According to r²SCAN, hexagonal BaTaS₃(11-20) in P6₃/mmc (a half-occupied layer of S termination above BaTaS) has an E_vac − EF of 3.8 eV.

According to r²SCAN, tetragonal La₂RuIr₃P₄(0 0 1) in P-4m2 (a half-occupied layer of La termination above Ir) has an E_vac − EF of 1.9 eV.

At the r²SCAN level, the (110) surface of Rb3Au7 in Cmmm (ending in Rb over 2 Au) shows an E_vac − EF of 2.5 eV.

At the r²SCAN level, hexagonal TiNiGa(11-21) in P-62m (Ni termination above Ga) shows an E_vac − EF of 4.5 eV.

According to r²SCAN, tetragonal FePd₃(0 0 1) in I4/mmm (FePd termination above 2 Pd) has an E_vac − EF of 4.6 eV.

At the r²SCAN level, rhombohedral Ca₃BiO₆(11-23) in R-3 (Bi termination above O) shows an E_vac − EF of 5.1 eV.

According to r²SCAN, orthorhombic Co₄GaAl₃(0 1 1) in Pmmm (CoGa termination above CoAl) has an E_vac − EF of 4.3 eV.

At the r²SCAN level, the (110) surface of SrNb8O14 in Pbam (ending in Nb over 2 O) shows an E_vac − EF of 4.4 eV.

At the r²SCAN level, the (0001) surface of La3IrAl3Si2 in P-62m (ending in Al3Si2 over La3Ir) shows an E_vac − EF of 4.8 eV.

At the r²SCAN level, the (01-11) surface of CaCu2F9 in P321 (ending in F over F and F) (remark: The work function lies outside the usual range, so it may be wrong; The electron affinity lies outside the usual range, so it may be wrong) shows an E_vac − EF of 9.3 eV.

At the r²SCAN level, tetragonal LaNi₂Sn₂(0 0 1) in I4/mmm (La termination above Sn) shows an E_vac − EF of 2.1 eV.

According to r²SCAN, the (110) surface of MnCo3Ga2 in Cmmm (ending in half a plane of Mn over Co) has an E_vac − EF of 4.0 eV.

According to r²SCAN, hexagonal MnPd₅(10-11) in P-62m (Mn termination above Pd) has an E_vac − EF of 4.3 eV.

According to r²SCAN, the (100) surface of MnPt in P4/mmm (ending in Pt over Mn) has an E_vac − EF of 4.7 eV.

At the r2SCAN+rVV10 level, cubic AgTe₃(1 0 0) in Im-3m (AgTe₃ termination above AgTe₃) shows an E_vac − EF of 4.6 eV.

At the r²SCAN level, the (100) surface of ScRhSi in Pnma (ending in Sc over Rh) shows an E_vac − EF of 2.7 eV.